Calculations on a Be atom occupying a Ni lattice site in NiSi₂ (nickel disilicide) (space group Fm3̄m) with PBEsol on r2SCAN geometries (remark: not checked against measurements) yield a Be impurity formation energy, referenced to bulk Be and bulk Ni of 2.17 eV.
With PBEsol ΔSCF on r2SCAN+rVV10 geometries, we obtain for an O atom (bonded to C and Hf, and to Ru of the surface) of intact adsorbed Hf(MeCp)2Me(OMe) on clean Ru(0001) (areal coverage of 0.63 per square nanometer) (remark: not checked against measurements; partly dissociated, with a bond stretched by over 18%; at best metastable, as a reacted form is lower) a core-level O 1s binding-energy shift (relative to O bonded to C and Hf in gaseous Hf(MeCp)2Me(OMe), after adding the adsorbate-free surface's work function) of 0.42 eV.
Calculations on an O atom (bonded to 3 In and 1 Ga; 3.10 Å from the defect) at interstitial H (charge +1; as a hydroxyl; nearest metals In at 2.6 Å, In at 2.6 Å, In at 2.6 Å, Zn at 2.7 Å and Zn at 3.0 Å) in amorphous InGaZnO4 (cooled at 3 K/ps) with LAK on r2SCAN geometries (remark: such values missed their lab check; a learned potential made the glass) yield a NQCC C_Q for ¹⁷O of 2.74 MHz.
With r²SCAN, we obtain for an O atom (bonded to 3 In and 1 Ga; 3.45 Å from the defect) at an O vacancy (charge 0; the missing O was bonded to 3 In and 2 Zn; nearest metals In at 1.5 Å, In at 2.3 Å, In at 2.4 Å, Zn at 2.4 Å and Zn at 2.5 Å) in amorphous 4:1:1 indium-gallium-zinc oxide (remark: such values missed their lab check; a learned potential made the glass) a NQCC C_Q for ¹⁷O of -1.48 MHz and an EFG asymmetry parameter η of 0.79.
With r2SCAN molecular dynamics, we obtain for the recoil ejection of Br from the surface of amorphous HfO₂ slab, bare before O was replaced by 2 Br at 0.8 per nm² (6.696 eV Br recoil perpendicular to and away from the surface, site 0.40 Å below the outermost atom, 2 Br–Hf surface bonds, cell area 1.19 nm², 0 K, one run) (remark: the fragment may still share charge with the slab where its flight was stopped; a learned potential made the glass) a potential energy gain after 14.34 fs of 0.63 eV, a potential energy gain after 26.45 fs of 1.42 eV, a potential energy gain after 42.26 fs of 2.30 eV, a potential energy gain after 59.65 fs of 3.01 eV, a potential energy gain after 77.65 fs of 3.57 eV and a potential energy gain after 95.65 fs of 4.00 eV.
With RPBE on r2SCAN geometries, we obtain for an extra La atom in amorphous Ta40W35Si25 (relaxed from the largest voids, mean over sites) (remark: not checked against measurements; a learned potential made the glass; the glass settled further at some sites) a solution energy relative to bulk La of 2.74 eV.
With optB86b-vdW on r2SCAN geometries, we obtain for interstitial Nb in TiB₂ (titanium diboride) (space group P6/mmm) (remark: not checked against measurements; may not be converged with the cell's size; it pushes an atom of Ti off its site) a solution energy of Nb relative to bulk Nb of 11.18 eV.
With ωB97M-V/SMD//B3LYP-D4, we obtain for the water-induced splitting of the Si–N linkage of Si(NH₂)₂(OH)-NHSiH₃ (a molecular model of silicon nitride) in aqueous media (extra explicit H2O: 6, medium: pure water, mechanism: associative) (remark: this method missed its lab check; the change with temperature is unreliable; ωB97M-V's Si-N barriers are far below those from measured etch rates) a ΔG‡(80 °C, largest rise from reactants or any earlier minimum) of 62.3 kJ/mol, a decadic logarithm of the Eyring–Polanyi rate per bond in s⁻¹ at 80 °C in neat water of 3.6, a ΔG‡(160 °C, largest rise from reactants or any earlier minimum) of 79.7 kJ/mol and a decadic logarithm of the Eyring–Polanyi rate per bond in s⁻¹ at 160 °C in neat water of 3.3.
With transition-state theory on RPBE//r2SCAN+rVV10, we obtain for the etch step (*Si)3SiBr + NH3(g) → (*Si)3Si(NH2) + HBr(g) (NH3 replacing Br) on Br-terminated Si(111) (one Br per surface Si atom) (1.15 nm² surface cell) (remark: r2SCAN+rVV10 missed its lab check on barriers) a base-10 logarithm of the reaction rate in s⁻¹ per unoccupied site, starting from the gaseous reactant at 1 Torr and 25 °C of -37.1, a base-10 logarithm of the reaction rate in s⁻¹ per unoccupied site, starting from the gaseous reactant at 1 Torr and 250 °C of -20.6 and a base-10 logarithm of the reaction rate in s⁻¹ per unoccupied site, starting from the gaseous reactant at 1 Torr and 600 °C of -11.8.
With r²SCAN, we obtain for the Al–Ag complex (Al_Zn–Ag_Zn) in wurtzite zinc oxide (charge +1, C1 symmetry, local vibrational mode: the 8th highest of 8, in a phonon gap) (remark: its lab check passed, but had no case like this) a harmonic isotopic shift on replacing ¹⁶O with ¹⁸O at a site 1.75 Å from the defect's Al of -5.7 cm^-1.
With DD-PBE0 on HSE06 geometries, we obtain for an Au atom occupying a Ge lattice site in rutile germanium dioxide (charge 0, spin 1/2, about C2h symmetry, nucleus: Ge with 6 O at 1.86 to 1.91 Å, 3.47 Å from the atom with the most spin, mean of 4 alike) an e²qQ/h of ⁷³Ge of 19.6 MHz and a N↑ − N↓ in the atom's Voronoi cell of 0.001 electrons.
Calculations on the recoil ejection of SiF3 from the surface of α-cristobalite SiO2(101) with 4.9 F per nm², then modified (O replaced by 2 F: 3.7 per nm²) (10.96 eV of recoil energy imparted along the outward normal to the entire SiF₃ moiety, attached via 1 Si–O bond with its Si lying 1.02 Å beneath the topmost atom, 1.63 nm² simulation cell, 0 K, single run) with r2SCAN molecular dynamics yield a potential energy gain after 12.14 fs of 1.90 eV, a potential energy gain after 23.99 fs of 3.72 eV, a potential energy gain after 40.5 fs of 6.09 eV, a potential energy gain after 67.09 fs of 7.31 eV, a potential energy gain after 105.9 fs of 7.58 eV and a potential energy gain after 144.9 fs of 7.89 eV.